Simulation summary

Compound, Case, Functional, Remark, Energy barrier from the adsorbed reactants to the transition state [eV], E_TS (relative to separated reactants) [eV], Energy barrier for the back reaction from the adsorbed product complex [eV]
α-cristobalite SiO2 cut along the (101) plane and hydroxylated to 4.9 Q³ Si–OH groups per nm², "etch step (*O)3SiBr + HF(g) → (*O)3SiF + HBr(g) (HF replacing Br), 1.63 nm² cell", HSE06-D3(BJ)//r2SCAN+rVV10, r2SCAN+rVV10 missed its lab check on barriers, 1.67, 1.15, 1.92